First-principles data

Crystal & Symmetry & Case & Functional & Average DOS within approximately ±0.4 eV of the Fermi level [states/eV per atom] \\
\hline
Hf3Co2Ga4 & P3 & neutral Ga vacancy (9-fold site), 27-atom cell & r2SCAN & 0.508 \\